## beta-Si3N4 in P63/m, Al on Si's site next to O on N's site, charge 0, on the N site with 3 Si at 1.73 Å
r2SCAN results
remark: such values missed their lab check
ΔE_B(N 1s) relative to the perfect crystal (initial state, mean of 2 atoms 3.1 Å from the defect centre): 0.24 eV
ΔE_B(N 1s) relative to the perfect crystal (initial state, mean of 2 atoms 3.4 Å from the defect centre): 0.26 eV
initial-state shift in N 1s core-electron binding energy (ΔCEBE) from its perfect-crystal value, for a single atom 3.6 Å from the defect center: 0.24 eV

## wurtzite GaN in P63mc, B on Ga's site next to Mg on Ga's site, charge -1
r2SCAN results
remark: such values missed their lab check
initial-state shift in N 1s core-electron binding energy (ΔCEBE) from its perfect-crystal value, for a single atom 1.0 Å from the defect center: -0.93 eV
ΔE_B(N 1s) relative to the perfect crystal (initial state, mean of 2 atoms 2.3 Å from the defect centre): -0.18 eV
initial-state N 1s core-level binding-energy shift relative to the perfect crystal (single atom 2.6 Å from the defect center, lower value of the 2 inequivalent sites at that distance): -1.20 eV
initial-state ΔE_B(N 1s) w.r.t. perfect crystal (one atom at r = 2.6 Å from defect center, higher-valued of 2 site types at this r): -1.14 eV
initial-state shift in N 1s core-electron binding energy (ΔCEBE) from its perfect-crystal value, for a single atom 3.1 Å from the defect center: -0.15 eV
initial-state shift in N 1s core-electron binding energy (ΔCEBE) from its perfect-crystal value, for a single atom 3.5 Å from the defect center: -1.06 eV